According to r2SCAN meta-GGA, O5WZn2 (Cmcm) has a ΔHf of -1.93 eV atom⁻¹.